DFT-PBEsol gives Ca-substituted polar orthorhombic HfO2 with Ca on 6.25% of cation sites and 3.12% of the O sites vacant to compensate it ((001) film, -2% biaxial strain, one Hf30Ca2O62 SQS, lowest-barrier unconstrained switching path found, 32 f.u.) (remark: not checked against measurements; the path passes a structure below both polar states) a polarisation switching barrier of 25.9 meV per formula unit.